Calculated properties

When the reaction Ru(dmbd)(CO)3 → Ru(dmbd)(CO)2* + CO (Ru(dmbd)(CO)3 = tricarbonyl(2,3-dimethylbutadiene)ruthenium) on a-HfO₂ with 6.7 F/nm² (lateral cell area 1.19 nm², under 10 Pa of gas) is calculated with transition-state theory on rev-vdW-DF2//r2SCAN+rVV10 (remark: not checked against measurements; one patch of a glass that a learned potential made; the slab has a lower form), the Arrhenius-form activation energy for release of the gaseous product from the surface at 250 °C is 0.37 eV and the common logarithm of k_des in s⁻¹ for the volatile product at 250 °C is 12.2.